Task: estimate the PBE result for BaPd2As2 in C2/m.
Answer: mean distance from the Pd site to its 4 nearest neighbours 2.595 Å